## H-covered GaN(0001), neutral Be atom on Ga's site, H on three top atoms in four, 1.05 nm² cell
rev-vdW-DF2//r2SCAN+rVV10 results
remark: r2SCAN+rVV10 missed its lab check; the polar slab has an unscreened field
segregation energy from the fifth atomic layer to the top atomic layer (a covered site) (negative if favourable): 0.29 eV
segregation energy from the fifth atomic layer to the top atomic layer (a threefold site) (negative if favourable): -0.54 eV
segregation energy, E(atomic layer 3) − E(atomic layer 5): -0.04 eV